Computed values

With ωB97X-D3(BJ), we obtain for the gas-phase HfCl4···SiH(CH3)3 adduct formed prior to ligand exchange to HfHCl3 and SiCl(CH3)3 (total electron spin 0) a relative entropy at 298 K and 1 bar (vs. separated reactants) of -141.3 J/(mol K) and a net charge of the first reactant fragment from Hirshfeld population analysis of -0.12 e. With ωB97X-D3(BJ), we obtain for the product complex of the gas-phase protolysis Ti(N(CH3)2)4 + CH3OH → Ti(N(CH3)2)3(CH3O) + HN(CH3)2 (total electron spin 0) a relative entropy at 298 K and 1 bar (vs. separated reactants) of -174.4 J/(mol K) and a net charge of the first reactant fragment from Hirshfeld population analysis of 0.10 e. With ωB97X-D3(BJ), we obtain for the reactant complex of the gas-phase ligand exchange TiCpCl3 + BH3 → TiHCpCl2 + BH2Cl (total electron spin 0) a relative entropy at 298 K and 1 bar (vs. separated reactants) of -145.2 J/(mol K) and a net charge of the first reactant fragment from Hirshfeld population analysis of 0.27 e. With ωB97X-D3(BJ), we obtain for the reactant complex of the gas-phase reaction Hf(CH3O)3Cp + Si(NH2)4 → Hf(NHSi(NH2)3)(CH3O)3 + CpH (singlet; second reactant: a molecular model of an amino group; surface modeled: silicon nitride) a relative entropy at 298 K and 1 bar (vs. separated reactants) of -195.2 J/(mol K) and a net charge of the first reactant fragment from Hirshfeld population analysis of -0.15 e. Calculations on an intermediate in the gas-phase ligand-exchange reaction RuCl2(CO)3 + AlH3 → RuHCl(CO)3 + AlH2Cl (singlet spin state, old bonds retained alongside the new) with ωB97X-D3(BJ) yield a relative entropy at 298 K and 1 bar (vs. separated reactants) of -156.1 J/(mol K), a r_Ru–Al (extra reactant–reactant bond) of 2.75 Å, a MBO of the extra Ru–Al bond between the two reactants of 0.26 and a net charge of the first reactant fragment from Hirshfeld population analysis of 0.07 e. Calculations on the encounter complex of Nb(CH3)3Cl2 and SiH2 preceding the gas-phase insertion that yields Nb(SiH2Cl)(CH3)3Cl (total electron spin 0) with ωB97X-D3(BJ) yield a relative entropy at 298 K and 1 bar (vs. separated reactants) of -161.3 J/(mol K), a r_Nb–H (extra reactant–reactant bond) of 1.96 Å, a MBO of the extra Nb–H bond between the two reactants of 0.38 and a net charge of the first reactant fragment from Hirshfeld population analysis of 0.10 e. Calculations on the encounter complex of SiH3N(CH3)2 and SiCl2 preceding the gas-phase insertion that yields CH3N(CH3)SiH2SiHCl2 (total electron spin 0) with ωB97X-D3(BJ) yield a relative entropy at 298 K and 1 bar (vs. separated reactants) of -188.5 J/(mol K), a r_N–Si (extra reactant–reactant bond) of 2.03 Å, a MBO of the extra N–Si bond between the two reactants of 0.59 and a net charge of the first reactant fragment from Hirshfeld population analysis of 0.27 e. Calculations on the reactant complex of the gas-phase ligand exchange Ni(tmeda)Cl2 + SiH2Cl2 → NiH(tmeda)Cl + SiHCl3 (triplet; tmeda: tetramethylethylenediamine) with ωB97X-D3(BJ) yield a relative entropy at 298 K and 1 bar (vs. separated reactants) of -170.2 J/(mol K), a r_Ni–Cl (extra reactant–reactant bond) of 2.89 Å, a MBO of the extra Ni–Cl bond between the two reactants of 0.15, a net charge of the first reactant fragment from Hirshfeld population analysis of 0.02 e and a spin density summed over the first reactant's atoms of 1.97.